a 4-atom Nb cluster on bare CoSi2(111), ending in a Si-Co-Si trilayer, lowest flat-lying form / r²SCAN+rVV10 (remark: the flat form isn't level) / min. d(Nb–Nb), intracluster: 2.30 Å / closest contact with a surface Si atom: 2.41 Å / Q_Bader of the cluster: 2.53 e / net Hirshfeld spin moment of the cluster: 0.0 μ_B / cluster–support adhesion energy, E_adh (gas-phase cluster fixed in the adsorbed geometry as reference, positive for binding): 18.94 eV
Nb ad-cluster of 3 atoms on Mo(110), most stable flat-lying geometry / r²SCAN+rVV10 / min. d(Nb–Nb), intracluster: 2.74 Å / closest contact with a surface Mo atom: 2.50 Å / Q_Bader of the cluster: 0.70 e / net Hirshfeld spin moment of the cluster: 0.0 μ_B / cluster–support adhesion energy, E_adh (gas-phase cluster fixed in the adsorbed geometry as reference, positive for binding): 14.09 eV